Computed values

PBEsol predicts that Ga on the Sn site (GaSn) in ordered Sn0.125Si0.875 [#11] (1 out of 8) (remark: doubtful: the cell isn't fully relaxed) has a DOS near E_F (about ±0.4 eV) of 0.140 states/eV per atom.

r2SCAN gives a neutral B antisite on the As site (BAs) in AlB2P2As [#36] (72-site supercell, all Δμ = 0 relative to the elemental phases) an E_f of 2.17 eV.